First-principles data

non-crystalline Ga-Zn oxide of metal composition Ga:Zn = 1:2, O atom (bonded to 3 Ga; 3.45 Å from the defect) at an O vacancy (charge 0; the missing O was bonded to 1 Ga and 2 Zn; nearest metals Zn at 1.3 Å, Ga at 1.6 Å, Zn at 2.2 Å, Zn at 3.4 Å and Ga at 3.4 Å) | DFT (r2SCAN) (remark: not checked against measurements; a learned potential made the glass; with the core hole its sign may differ) | initial-state O 1s binding-energy shift (relative to its element's mean in the defect-free film): 0.23 eV | initial-state O 1s binding-energy shift (relative to the same atom without the defect): -0.11 eV
non-crystalline Ga-Zn oxide of metal composition Ga:Zn = 2:1, O atom (bonded to 3 Ga; 3.94 Å from the defect) at interstitial H (charge -1; as a hydroxyl; nearest metals Ga at 2.4 Å, Ga at 2.5 Å, Ga at 2.6 Å, Ga at 2.8 Å and Zn at 3.0 Å) | DFT (r2SCAN) (remark: not checked against measurements; a learned potential made the glass; metals trap two of the electrons; includes a lasting rearrangement of the glass; without the cell's charged background, about 0.2 eV higher per unit of positive charge; with the core hole its sign may differ) | initial-state O 1s binding-energy shift (relative to its element's mean in the defect-free film): 0.46 eV | initial-state O 1s binding-energy shift (relative to the same atom without the defect): -0.08 eV
amorphous InGaZnO_x (In/Ga/Zn molar ratio 3/2/1), O atom (bonded to 4 In; 2.99 Å from the defect) at an O vacancy (charge +2; the missing O was bonded to 2 In and 1 Ga; nearest metals Ga at 2.1 Å, In at 2.4 Å, In at 2.4 Å, In at 3.5 Å and Ga at 3.7 Å) | DFT (r2SCAN) (remark: not checked against measurements; a learned potential made the glass; without the cell's charged background, about 0.2 eV higher per unit of positive charge; with the core hole its sign may differ) | initial-state O 1s binding-energy shift (relative to its element's mean in the defect-free film): 0.37 eV | initial-state O 1s binding-energy shift (relative to the same atom without the defect): 0.29 eV
non-crystalline In-Ga oxide of metal composition In:Ga = 1:2, O atom (bonded to 2 In and 1 Ga; 2.48 Å from the defect) at interstitial H (charge -1; as H on metal; nearest metals Ga at 1.6 Å, In at 1.9 Å, Ga at 2.9 Å, Ga at 3.3 Å and In at 3.6 Å) | DFT (r2SCAN) (remark: not checked against measurements; a learned potential made the glass; usually not the lowest form at this charge; without the cell's charged background, about 0.2 eV higher per unit of positive charge; with the core hole its sign may differ) | initial-state O 1s binding-energy shift (relative to its element's mean in the defect-free film): 0.14 eV | initial-state O 1s binding-energy shift (relative to the same atom without the defect): -0.10 eV
non-crystalline In-Ga oxide of metal composition In:Ga = 2:1, O atom (bonded to 3 In and 1 Ga; 3.50 Å from the defect) at interstitial H (charge -1; as a hydroxyl; nearest metals In at 2.4 Å, Ga at 2.4 Å, In at 2.6 Å, In at 2.6 Å and In at 3.1 Å) | DFT (r2SCAN) (remark: not checked against measurements; a learned potential made the glass; metals trap two of the electrons, and in HSE06 such forms are almost never as stable as charge +1; includes a lasting rearrangement of the glass; without the cell's charged background, about 0.2 eV higher per unit of positive charge; with the core hole its sign may differ) | initial-state O 1s binding-energy shift (relative to its element's mean in the defect-free film): 0.90 eV | initial-state O 1s binding-energy shift (relative to the same atom without the defect): 0.35 eV
non-crystalline Ga-Zn oxide of metal composition Ga:Zn = 5:1, O atom (bonded to 3 Ga; 3.28 Å from the defect) at an O vacancy (charge 0; the missing O was bonded to 3 Ga; nearest metals Ga at 1.5 Å, Ga at 1.5 Å, Ga at 2.0 Å, Ga at 3.2 Å and Zn at 3.3 Å) | DFT (r2SCAN) (remark: not checked against measurements; a learned potential made the glass; with the core hole its sign may differ) | initial-state O 1s binding-energy shift (relative to its element's mean in the defect-free film): 0.42 eV | initial-state O 1s binding-energy shift (relative to the same atom without the defect): -0.32 eV
non-crystalline In-Zn oxide of metal composition In:Zn = 5:1, O atom (bonded to 3 In; 3.51 Å from the defect) at interstitial H (charge +1; as a hydroxyl; nearest metals Zn at 2.3 Å, Zn at 2.3 Å, In at 2.5 Å, In at 2.6 Å and In at 2.7 Å) | DFT (r2SCAN) (remark: not checked against measurements; a learned potential made the glass; without the cell's charged background, about 0.2 eV higher per unit of positive charge; with the core hole its sign may differ) | initial-state O 1s binding-energy shift (relative to its element's mean in the defect-free film): -0.32 eV | initial-state O 1s binding-energy shift (relative to the same atom without the defect): 0.09 eV
amorphous InGaZnO_x (In/Ga/Zn molar ratio 2/3/1), O atom (bonded to 3 In and 1 Zn; 3.40 Å from the defect) at interstitial H (charge -1; as H on metal; nearest metals In at 1.9 Å, In at 2.0 Å, Ga at 2.7 Å, In at 3.1 Å and Zn at 3.2 Å) | DFT (r2SCAN) (remark: not checked against measurements; a learned potential made the glass; usually not the lowest form at this charge; includes a lasting rearrangement of the glass; without the cell's charged background, about 0.2 eV higher per unit of positive charge; with the core hole its sign may differ) | initial-state O 1s binding-energy shift (relative to its element's mean in the defect-free film): -0.02 eV | initial-state O 1s binding-energy shift (relative to the same atom without the defect): -0.08 eV
amorphous InGaZnO_x (In/Ga/Zn molar ratio 1/4/1), O atom (bonded to 2 Ga and 2 Zn; to 2 Ga and 1 Zn without the defect; 3.29 Å from the defect) at an O vacancy (charge +2; the missing O was bonded to 1 Ga and 2 Zn; nearest metals Ga at 2.2 Å, Zn at 2.4 Å, Zn at 2.6 Å, Ga at 3.2 Å and Ga at 3.5 Å) | DFT (r2SCAN) (remark: not checked against measurements; a learned potential made the glass; includes a lasting rearrangement of the glass; without the cell's charged background, about 0.2 eV higher per unit of positive charge; with the core hole its sign may differ) | initial-state O 1s binding-energy shift (relative to its element's mean in the defect-free film): 0.89 eV | initial-state O 1s binding-energy shift (relative to the same atom without the defect): 0.64 eV
amorphous In-Zn oxide (In:Zn = 2:1), O atom (bonded to 3 In; 2.53 Å from the defect) at an O vacancy (charge 0; the missing O was bonded to 4 In; nearest metals In at 2.0 Å, In at 2.0 Å, In at 2.5 Å, In at 2.6 Å and In at 3.3 Å) | DFT (r2SCAN) (remark: not checked against measurements; a learned potential made the glass; it may ionize in a larger cell; includes a lasting rearrangement of the glass; with the core hole its sign may differ) | initial-state O 1s binding-energy shift (relative to its element's mean in the defect-free film): -0.07 eV | initial-state O 1s binding-energy shift (relative to the same atom without the defect): 0.55 eV
amorphous InGaZnO_x (In/Ga/Zn molar ratio 4/1/1), O atom (bonded to 3 In; 3.42 Å from the defect) at interstitial H (charge -1; as H on metal; nearest metals Ga at 1.6 Å, Zn at 1.8 Å, In at 2.5 Å, Zn at 2.7 Å and Ga at 3.1 Å) | DFT (r2SCAN) (remark: not checked against measurements; a learned potential made the glass; usually not the lowest form at this charge; includes a lasting rearrangement of the glass; without the cell's charged background, about 0.2 eV higher per unit of positive charge; with the core hole its sign may differ) | initial-state O 1s binding-energy shift (relative to its element's mean in the defect-free film): -0.68 eV | initial-state O 1s binding-energy shift (relative to the same atom without the defect): 0.13 eV
amorphous InGaZnO4, O atom (bonded to 1 In and 2 Zn; 3.70 Å from the defect) at an O vacancy holding one H (charge -1; as H on metal; the missing O was bonded to 2 In, 1 Ga and 1 Zn; nearest metals In at 1.8 Å, Zn at 1.9 Å, Ga at 2.3 Å, In at 2.6 Å and Zn at 3.0 Å) | DFT (r2SCAN) (remark: not checked against measurements; a learned potential made the glass; it may ionize in a larger cell; metals trap two of the electrons, and in HSE06 such forms are almost never as stable as charge +1; without the cell's charged background, about 0.2 eV higher per unit of positive charge; with the core hole its sign may differ) | initial-state O 1s binding-energy shift (relative to its element's mean in the defect-free film): -0.61 eV | initial-state O 1s binding-energy shift (relative to the same atom without the defect): 0.05 eV